First-principles data

| compound | symmetry | case | functional | remark | result |
|---|---|---|---|---|---|
| KLiNaNiO2 | No. 119 | - | DFT (PBEsol) | - | unit cell dimension a 4.382 angstrom; c lattice constant 9.109 angstrom; volumetric mass density 3.033 g/cm3; average nearest-neighbor distance ⟨dNN⟩ 2.093 angstrom |
| CaPt4Sb4Sr | No. 99 | +4.5% biaxial strain in the (001) plane, other dimensions held | DFT (r2SCAN) | doubtful | DOS near EF (about ±0.2 eV) 0.509 states/eV per atom; strain energy per atom 51.08 meV/atom |
| Mn2Zr2CSn2 | I4/mmm | - | HSEsol | - | magnetic moment 1.1 μ_B/atom |
| CCl2N2Pb2 | No. 12 | - | DFT (PBEsol) | - | lowest optical-branch frequency at the BZ center (negative for an imaginary mode) 49.91 1/cm |
| CaSn2SrZn2 | No. 164 | on the lattice of BaSrZn2Sn2 | DFT (PBEsol) | - | DOS near EF (about ±0.2 eV) 0.298 states/eV per atom |
| GeLi2MnSe4 | No. 121 | - | PET-OMat-S (machine-learned potential) | - | incompressibility 35 GPa |
| Ca2Ta2O7 (calcium pyrotantalate) | No. 4 | - | DFT-LDA | doubtful: it includes the strain energy of another functional's geometry | ΔHf -3.5 eV/atom |
| murchisite (Cr5S6) | - | - | DFT (PBEsol) | not the ground state | calculated band gap Eg 0.0 eV |
| Hg3SeTe2 | No. 9 | - | Stillinger-Weber (force field) | - | cell volume per atom 32 Å^3/atom |
| Bi2Ge3O9 | No. 176 | -1.2% biaxial strain in the (11-20) plane | PET-OMAD-S+D3(BJ) (machine-learned potential) | - | strain energy per atom 1.611 meV/atom; mean in-plane normal stress in the tension-positive convention -1.531 GPa |
| Mo6NbW | No. 123 | - | rSCAN | - | DOS near EF (about ±0.2 eV) 0.491 states/eV per atom |
| CrTi2MoN4 | R3m | - | MACE-MPA-0 (machine-learned potential) | - | Hill-averaged shear modulus GH 97.36 GPa; Hill Young's modulus EH 259.6 GPa; stiffness matrix element C11 394.1 GPa; stiffness matrix element C12 177.9 GPa; stiffness matrix element C13 214.9 GPa; stiffness matrix element C33 335.6 GPa |
| CaTi2O5 | P-1 | - | DFT (PBEsol) | doubtful | harmonic average of the effective mass of holes over crystal directions 4.482 m0 |
| InScSnTe4 | - | freestanding sheet | HSEsol | - | calculated band gap Eg 0.2 eV |
| Au2Ba3P4Zn2 | No. 164 | -2% biaxial strain in the (0001) plane | MACE-MPA-0 (machine-learned potential) | - | strain energy per atom 7.426 meV/atom; mean in-plane normal stress in the tension-positive convention -2.528 GPa |
| NpRh2Ge2 | I4/mmm | - | hybrid DFT (HSE06) | - | DOS near EF (about ±0.2 eV) 0.328 states/eV per atom; spin polarization around the Fermi energy 6.93 %; max. atomic spin moment ms 3.815 μB |